First-principles data

1. Pt3AuCd4 (space group P4/mmm): r2SCAN density of states within about 0.2 eV of the Fermi level 0.261 states/eV per atom